Computed values

When CHF3 on p(2×2)-O/Ru(0001), 0.25 ML O in hcp hollows (coverage 0.99 per nm², intact) is calculated with r²SCAN+rVV10, the shortest bond from adsorbate F to surface Ru is 2.50 angstrom, the largest Δr(C–F) upon adsorption is 0.037 angstrom and the largest Δr(C–H) upon adsorption is -0.001 angstrom.